ωB97M-V/SMD//B3LYP-D4 with no outer waters gives the aqueous species MoO₂(OH)(H₂O)₃⁺ (six-coordinate, distorted octahedral, singlet spin state) a lowest Mo–oxo Wiberg bond index of 1.80, a largest Mo=O Wiberg bond index of 1.81, a Mo-OH bond order (Wiberg) of 0.87, a lowest Mo–OH2 Wiberg bond index of 0.21 and a largest Wiberg index between molybdenum and any aqua ligand of 0.30.